Task: estimate the RPBE-D3(0) on r2SCAN+rVV10 geometries result for one Cl2 molecule on free-standing graphene with a six-atom hole (one ring) whose 6 rim atoms are replaced by O (remark: r2SCAN+rVV10 missed its lab check on the few such cases measured).
Answer: adsorption energy at the physisorption minimum (negative for binding) -0.200 eV and energy of the local minimum inside the opening referenced to the gas-phase species 0.46 eV